DFT results

MACE-MPA-0 (machine-learned potential) predicts that rhombohedral Sc4PtNi2Ga (R-3m) has an incompressibility of 102 GPa.
SevenNet-0 (machine-learned potential) predicts that rhombohedral Mg2Ti3GaO8 (R-3m) has an incompressibility of 154 GPa.
PET-OMat-S (machine-learned potential) predicts that orthorhombic Ca2LaPt2PdGa3 (Amm2) has an incompressibility of 75 GPa.
PET-OMAD-S (machine-learned potential) predicts that monoclinic ZnInGeN3 (Cc) has an incompressibility of 156 GPa.
DFT (r2SCAN) predicts that Heusler VCo2Si has an incompressibility of 241 GPa.
SevenNet-0 (machine-learned potential) predicts that NaCuZrSe3 (Cmcm) has an incompressibility of 33 GPa.
hybrid DFT (HSE06) predicts that tetragonal RhPdIn2 (P4/mmm) (initial space group P4/mmm, form 2) has an incompressibility of 149 GPa.
DFT (r2SCAN) gives Cu4AgAl (C2/m) an incompressibility of 142 GPa.